DFT results

When Si at the Ge position in Ge3P4 (space group P-43m) (1 in every 24 substituted) is calculated with PET-MAD-S 1.6 (machine-learned potential), the energy of substitution is -0.38 eV. When Pt at the Rh position in RhZn7 (space group Fm-3m) (1 in every 4 substituted) is calculated with PBEsol, the energy of substitution is -0.06 eV. We ran HSE06 on Li substituting for Ga in V2GaC (space group P63/mmc) (1 in 8) and found that its energy of substitution is 1.13 eV. We ran vdW-DF-cx on As substituting for S (next to 2 Mo and 1 W) in a sheet of WMoS2Se2 (1 in 12) (remark: doubtful: it includes the strain energy of another functional's geometry) and found that its energy of substitution is 2.46 eV. We ran r2SCAN on O at the F position in lutetium fluoride (space group Pm-3m) (1 in every 24 substituted) and found that its energy of substitution is 4.51 eV. When Si at the As position (site 2 of 3) in In5PAs3Sb (space group C2) (1 in every 9 substituted) is calculated with PET-OMat-S+D3(BJ) (machine-learned potential), the energy of substitution is 1.29 eV. When Cr at the vanadium position in Sc2VNi9 (space group P4/mmm) (1 in every 4 substituted) is calculated with SevenNet-0 (machine-learned potential), the energy of substitution is 0.44 eV. When Zn at the Al position (next to 8 Al and 4 Ta) in Ta4Al5 (space group I4/mmm) (1 in every 15 substituted) is calculated with r2SCAN, the energy of substitution is 0.11 eV. We ran MS-PBEl on Pb at the Ag position (next to 4 Ag, 5 Al and 4 Cu) in Ag3CuAl3 (space group I4mm) (1 in every 15 substituted) (remark: doubtful: it includes the strain energy of another functional's geometry) and found that its energy of substitution is 1.93 eV. We ran PET-OMat-S (machine-learned potential) on Sn at the Ga position in Co7Ga (space group Fm-3m) (1 in every 4 substituted) and found that its energy of substitution is 0.98 eV. We ran PET-OMat-S (machine-learned potential) on P at the S position in CaCu2GeS4 (space group I-42m) (1 in every 16 substituted) and found that its energy of substitution is 1.20 eV. When Mo substituting for Cu in chalcopyrite CuGaTe2 (space group I-42d) (1 in 16) is calculated with LDA (remark: doubtful: it includes the strain energy of another functional's geometry), the energy of substitution is 3.34 eV.